DFT (r2SCAN) predicts that Ti$_{4}$HfRu [P4/mmm, tetragonal] has a theoretical density of 7.617 g cm⁻³, a mean nearest-neighbor separation of 2.774 Å, an a-axis lattice constant of 3.065 Å, a c-axis length of 10.93 Å and a mean first-shell distance ⟨R⟩ for the Ti site of 2.919 Å.
DFT (r2SCAN) predicts that Mo$_{2}$SiC [Imm2, orthorhombic] has a theoretical density of 8.052 g cm⁻³, a mean nearest-neighbor separation of 2.157 Å, an a-axis lattice constant of 2.983 Å, a unit-cell edge length b of 7.026 Å, a c-axis length of 4.566 Å and a mean distance d$_{avg}$ of the 2 nearest atoms from the Mo site of 2.310 Å.